Computed values

[r2SCAN+rVV10] pristine β-Ga2O3(010), Cl atom (in Cl3Ti; bonded to Ti) of the adsorbed product of the step TiCl4 → TiCl3* + Cl*, coverage 0.73 × 10¹⁴ cm⁻² (remark: the surface is metastable, as it has a lower form; the product may have lower forms): bond length Cl-Ti = 2.18 Å, height above the adsorbate-free surface's top heavy atom = 3.2 Å